{"compound": "Hf3Si8Ti5", "space_group": "Pmm2", "method": "SevenNet-0 (machine-learned potential)", "remark": "doubtful: it relaxed to a cell whose proportions differ from the given one's by over 8%", "min. optical phonon freq. at Γ (imag. as negative) [cm⁻¹]": -64.97}
{"compound": "AuCuO4Rb2", "space_group": "Amm2", "method": "LDA+U", "min. optical phonon freq. at Γ (imag. as negative) [cm⁻¹]": 70.24}
{"compound": "Al2PSb", "space_group": "R3m", "system": "pressurized to 0.5 GPa", "method": "MACE-MPA-0 (machine-learned potential)", "min. optical phonon freq. at Γ (imag. as negative) [cm⁻¹]": 75.65}
{"compound": "Ba2TiNbO6", "space_group": "P4/mmm", "method": "GGA-PBEsol", "min. optical phonon freq. at Γ (imag. as negative) [cm⁻¹]": 98.20}
{"compound": "Cu5O6Zn", "space_group": "Amm2", "method": "MACE-MPA-0 (machine-learned potential)", "min. optical phonon freq. at Γ (imag. as negative) [cm⁻¹]": 40.17}
{"compound": "hexagonal Li3P", "space_group": "P63/mmc", "method": "GGA-PBEsol", "min. optical phonon freq. at Γ (imag. as negative) [cm⁻¹]": 132.3, "mean high-frequency relative permittivity": 7.009}
{"compound": "GeSi3", "space_group": "P3m1", "system": "ε_biax = +1.5% in the (0001) plane", "method": "CHGNet 0.3.0 (machine-learned potential)", "min. optical phonon freq. at Γ (imag. as negative) [cm⁻¹]": 75.43}
{"compound": "MoS2Se2W", "space_group": "P-6m2", "system": "uniaxially strained by -1% along [1-100]", "method": "PBE+D3(BJ)", "min. optical phonon freq. at Γ (imag. as negative) [cm⁻¹]": 29.53}
{"compound": "Hf3Ti3C4", "space_group": "P3m1", "method": "MACE-MPA-0 (machine-learned potential)", "min. optical phonon freq. at Γ (imag. as negative) [cm⁻¹]": -40.42}
{"compound": "LaYAu2Bi4", "space_group": "P4mm", "method": "PET-OMat-S (machine-learned potential)", "min. optical phonon freq. at Γ (imag. as negative) [cm⁻¹]": 29.17}
{"compound": "AlZn", "space_group": "P4/mmm", "method": "r²SCAN", "min. optical phonon freq. at Γ (imag. as negative) [cm⁻¹]": 170.2}
{"compound": "purple plague (Al2Au)", "system": "uniaxially strained by +1.6% along [001]", "method": "PET-OMat-S (machine-learned potential)", "min. optical phonon freq. at Γ (imag. as negative) [cm⁻¹]": 205.1}
{"compound": "CaF4Mn", "space_group": "I4/mcm", "system": "ε_biax = +1.2% in the (001) plane", "method": "GGA-PBE", "min. optical phonon freq. at Γ (imag. as negative) [cm⁻¹]": -73.65}
{"compound": "InN2Sc", "space_group": "R-3m", "system": "ε_biax = +1.2% in the (0001) plane", "method": "GGA-PBEsol", "min. optical phonon freq. at Γ (imag. as negative) [cm⁻¹]": 128.6}
{"compound": "Hf3Pt4Si", "space_group": "Pm", "method": "PET-MAD-S 1.6 (machine-learned potential)", "min. optical phonon freq. at Γ (imag. as negative) [cm⁻¹]": 45.16}
{"compound": "SeTe2Zn3", "space_group": "C222", "method": "Stillinger-Weber (force field)", "remark": "doubtful: it relaxed to a cell whose proportions differ from the given one's by over 8%", "min. optical phonon freq. at Γ (imag. as negative) [cm⁻¹]": 48.37}